DFT results

Crystal	Symmetry	Method	Remark	Static dielectric constant	experimental value
rhombohedral UCdO$_{4}$	-	DFT-PBEsol	-	24	-
RbKCdO2	I4mm	DFT-PBEsol	-	7	-
SrGeCl$_{6}$	Fm$\bar{3}$m, No. 225	PBEsol+D3(BJ)-ATM	-	8	-
TiPdPb	F-43m	DFT-PBEsol	doubtful	32	-
PbCd$_{4}$Se$_{5}$	I$\bar{4}$, No. 82	DFT-PBEsol	-	11	-
MgGa$_{2}$GeN$_{4}$	Pmm2, No. 25	DFT-PBEsol	doubtful	10	-
Ca2Sb2O7	P21	r²SCAN+D3(BJ)-ATM	doubtful	16	-
rutile TiO2	P42/mnm	DFT-PBEsol	doubtful	442	static permittivity 114 (rutile)